Calculations on Sr2Mo2CP2 (C2/m) with MACE-MPA-0 (machine-learned potential) yield a cell volume per atom of 20.0 Å^3/atom.
Calculations on ilmenite-type ZnTiO3 (R-3) (+3% biaxial strain in the (0001) plane) with r2SCAN meta-GGA yield a cell volume per atom of 10.7 Å^3/atom.
With vdW-DF, we obtain for TaAu2Pd (Pmmn) a cell volume per atom of 17.7 Å^3/atom.
With r2SCAN meta-GGA, we obtain for InAl3Sb3As (P3m1) ((11-20)-plane biaxial strain: +1%) a cell volume per atom of 29.5 Å^3/atom.
Calculations on Sc3Ir2Ag3 (P-62m) with HSE06 hybrid DFT yield a cell volume per atom of 18.5 Å^3/atom.
With GGA-PBEsol, we obtain for KLi2LaBr6 (R3) a cell volume per atom of 29.2 Å^3/atom.
Calculations on Cs3VTe4 (I-43m) with r²SCAN+D3(BJ)-ATM yield a cell volume per atom of 46.4 Å^3/atom.
Calculations on Mg2SnHg2Se5 (R3m) with MACE-MPA-0 (machine-learned potential) yield a cell volume per atom of 23.8 Å^3/atom.